DFT results

LiNbO3-type manganese metatitanate | r²SCAN (remark: not the ground state) | calculated E_gap: 1.3 eV
SnBeS₂ [No. 8] | HSE06@PBE | calculated E_gap: 1.9 eV
ordered Mg₀.₂₅Cd₀.₂₅Zn₀.₅O [No. 38] | HSEsol | calculated E_gap: 2.2 eV
(110)-oriented B3 magnesium monoxide surface, film 6.4 angstroms in thickness | HSE06@PBE | calculated E_gap: 4.6 eV; vs experiment: bulk MgO (rocksalt, Fm-3m): band gap 7.5 eV (direct)
Mo₄O₂Se₃Te₃ [No. 6] | r²SCAN | calculated E_gap: 0.0 eV
TiCrH [Amm2], (010) surface, 4.8 Å film | GGA-PBEsol (remark: doubtful) | calculated E_gap: 0.0 eV
MoRuCoPtSi₈ [No. 10] | GGA-PBEsol | calculated E_gap: 0.0 eV
silicon ditelluride [No. 122] | r2SCANh | calculated E_gap: 1.8 eV
SnSiO4 [P21] | GGA-PBE | calculated E_gap: 2.6 eV
(110)-oriented chalcopyrite copper gallium ditelluride surface, film 8.5 angstroms in thickness | RPBE+D3 | calculated E_gap: 0.9 eV; vs experiment: bulk CuGaTe2 (chalcopyrite, I-42d): band gap 1.18 eV
ZrTi2N3 [C2/m], (100) surface, 19.6 Å film | GGA-PBEsol | calculated E_gap: 0.0 eV
CsBSe3 [P21/c], (001) surface, 8.9 Å film | PBE0@PBE | calculated E_gap: 3.4 eV
ordered Al₀.₂₅Ga₀.₇₅P₀.₂₅As₀.₇₅ [No. 6] | HSE06@PBE | calculated E_gap: 1.8 eV
(010)-oriented CoFe surface [No. 65], film 16.1 angstroms in thickness | GGA-PBE | calculated E_gap: 0.0 eV; vs experiment: bulk CoFe (phase not stated): band gap 0 eV (metallic, no gap)
(010)-oriented ditantalum pentoxide surface [No. 65], film 13.0 angstroms in thickness | HSE06@PBE | calculated E_gap: 2.8 eV; vs experiment: bulk Ta2O5 (phase not stated): band gap 4.0 eV (approximate)
(111)-oriented aluminium surface, film 6.9 angstroms in thickness | r²SCAN | calculated E_gap: 0.0 eV; vs experiment: bulk Al (Fm-3m): band gap 0 eV (a metal, no gap)